Simulation summary

Within r²SCAN+SOC, the (010) surface plane of MgY₃Ir₂RhZn₂ in Amm2, no. 38 (12.3 Å film) is found to have a N(E) within ~0.2 eV of EF of 0.347 states/eV per atom. The point defect Hf_{Ti} (site 1 of 2) in NbTi₃O₈ in C2/m, no. 12 (1 in 12) was studied in PET-MAD-S 1.6 (machine-learned potential), where its substitutional energy equals -1.03 eV. The (100) surface of Cu2InAlTe4 in I-42m (15.2 Å film) was studied in r²SCAN+SOC (remark: doubtful: it includes the strain energy of another functional's geometry), where its γ_surf equals 0.56 J m-2. Within PBEsol+DMFT, the (110) surface of HfTi2Zn3 in P4/mmm (8.9 Å film) is found to have a largest lasting magnetic moment of any d shell in the paramagnetic regime of 0.632 μB, a largest instantaneous d-shell magnetic moment of 1.869 μB and a quasiparticle mass enhancement 1/Z of 1.318. Within BEEF-vdW, La₃Pt₂Cu₄ in C2/m, no. 12 is found to have a formation energy from the elements of -0.62 eV per atom. Within PET-OMat-S+D3(BJ) (machine-learned potential), Th₂S₂SeH₂ in R3̄m, no. 166 (remark: without LO-TO splitting) is found to have a highest Γ-point phonon frequency of 1124 1/cm. The point defect Vac_{Au}× (9-fold site) in SrAu₆Ga₂ in C2/m, no. 12 (36-atom cell) was studied in PBEsol, where its N(E) within ~0.4 eV of EF equals 0.340 states/eV per atom. Within PBEsol, the (101̄0) surface plane of MgSn₅ in P6̄2m, no. 189 (14.8 Å film) is found to have a γ_surf of 0.41 J m-2. Within LDA, the (010) surface plane of Ca₂Ir₂InSn₃ in Cm, no. 8 (8.7 Å film) is found to have a N(E) within ~0.2 eV of EF of 0.564 states/eV per atom. The (101) surface plane of Ta₅RhPt₄ in P4/mmm, no. 123 (8.3 Å film) was studied in PBEsol, where its N(E) within ~0.2 eV of EF equals 0.941 states/eV per atom. A neutral Ti vacancy (3-fold site) in Ti3SiN2 in P63/mmc (48-atom cell) was studied in r2SCAN, where its mean radial displacement of the defect's first coordination shell (positive outward) equals 0.055 Å and its maximum displacement of a host atom from its unrelaxed position equals 0.121 Å. Within PBEsol, the point defect Al_{Zn} (site 5 of 5) in ordered Mg₀.₃₇₅Zn₀.₆₂₅S₀.₈₇₅Se₀.₁₂₅ in P3m1, no. 156 (1 in 15) is found to have a calculated largest energy gap near the Fermi level of 1.359 eV and a calculated HOMO-LUMO gap of 0.000 eV. Within BLYP, the point defect Bi_{Cu} (site 1 of 2) in pseudolyonsite (Cu₃V₂O₈) (1 in 6) (remark: not the ground state; doubtful: the moment doesn't fit the electron count, so bands are partly filled on this k-mesh) is found to have a total spin magnetic moment of the cell of 0.978 μB and a largest atomic spin magnetic moment of 0.451 μB. The (100) surface of Pt2CuAl in I4/mmm (6.0 Å film) was studied in r²SCAN+SOC, where its N(E) within ~0.2 eV of EF equals 0.383 states/eV per atom. The point defect Se_{N} (next to 1 As) in Mg₂AsN₃ in Cmc2₁, no. 36 (1 in 24) was studied in HSE06, where its a equals 10.02 Å, its b-axis length equals 5.759 Å, its c-axis lattice parameter equals 5.152 Å, its mean distance between the dopant and the closest atom equals 2.339 Å and its relative change in volume per atom equals 3.948 %. The point defect Vac_{Mg}× (next to 6 Ga, 2 In and 4 Mg) in Mg₆InGa₅ in C2/m, no. 12 (24-atom cell) was studied in r²SCAN+D3(BJ)-ATM, where its N(E) within ~0.4 eV of EF equals 0.342 states/eV per atom. Within r²SCAN+D3(BJ), the point defect Al_{Se}× in AlSeO₄F in P1̄, no. 2 (28-atom cell, from the pure elements) is found to have an E_form of -0.36 eV. Within HISS, the point defect Cl_{Se} in K₂AgVSe₄ in Fddd, no. 70 (1 in 16) is found to have a calculated largest energy gap near the Fermi level of 2.288 eV, a calculated HOMO-LUMO gap of 2.288 eV, a total spin magnetic moment of the cell of 1 μB and a largest atomic spin magnetic moment of 1.113 μB. Within rMS-RPBEl, a (101)-cut slab of IrAuSn₄ (about 11 Å thick ({111} on the underlying cubic axes), with In for the outermost Sn) is found to have a N(E) within ~0.2 eV of EF of 0.495 states/eV per atom. Within PBEsol, the point defect Vac_{Cu}× in Ag₂CuAl₂ in R3m, no. 160 (35-atom cell) is found to have a N(E) within ~0.4 eV of EF of 0.310 states/eV per atom. Within r2SCAN, the point defect Vac_{Cr}× (site 2 of 3) in TlCr₅S₈ in C2/m, no. 12 (28-atom cell) (remark: not the ground state) is found to have a calculated largest energy gap near the Fermi level of 0.638 eV and a calculated HOMO-LUMO gap of 0.000 eV. Within LDA, the (112̄0) surface plane of AgAlSe₂ in R3̄m, no. 166 (3.7 Å film) is found to have an E_vac − E_CBM of 4.10 eV. Ba₂Pd₃In in R3̄m, no. 166 was studied in vdW-DF3-opt1, where its N(E) within ~0.4 eV of EF equals 0.580 states/eV per atom. A sheet of InBr3 in C2/m (2 layers) was studied in r2SCAN, where its E_vac − E_CBM equals 4.22 eV. Within HSE06, the (100) surface of BeHgZnS3 in Imm2 (7.4 Å film) is found to have an E_vac − E_CBM of 3.75 eV. The point defect Sn_{B} in CuBC₄N₄ in P4̄3m, no. 215 (1 in 4) was studied in r²SCAN+D3(BJ), where its total spin magnetic moment of the cell equals 1 μB and its largest atomic spin magnetic moment equals 0.039 μB. Within PBEsol, ordered ZnS₀.₂Se₀.₈ in I4̄, no. 82 is found to have a harmonic average of the effective mass of holes over crystal directions of 0.246 m₀, an isotropic shear modulus μ (Hill approximation) of 29.75 GPa, an isotropic Young's modulus in the Voigt–Reuss–Hill (VRH) scheme of 77.85 GPa, an elastic constant C11 of 100.3 GPa, an elastic constant C12 of 47.15 GPa and an elastic constant C13 of 55.48 GPa. Cl substituting for O in Ba2YAuO6 in Fm-3m (1 in 24) was studied in r²SCAN+D3(BJ), where its calculated largest energy gap near the Fermi level equals 1.295 eV and its calculated HOMO-LUMO gap equals 0.000 eV. Within HISS, the (11-20) surface of InNiO3 in R3c (5.2 Å film) is found to have a largest atomic spin magnetic moment of 1.021 μB. Sc₄BiTe₃ in Pmmm, no. 47 was studied in PBEsol, where its formation energy from the elements equals -1.06 eV per atom. An atomically thin sheet of ordered W₀.₅Mo₀.₅SeTe in C2/m, no. 12 (1 layer) was studied in HSE06+D3 (remark: doubtful), where its ionisation energy equals 5.79 eV. Within DD-r²SCANH, AgTl₂CrCl₆ in C2/m, no. 12 is found to have a calculated largest energy gap near the Fermi level of 3.264 eV, a calculated HOMO-LUMO gap of 3.264 eV and a largest atomic spin magnetic moment of 2.887 μB.